In4AsP3 (space group Amm2), (111) surface
functional: r2SCAN+rVV10
γ_surf: 0.9 J/m²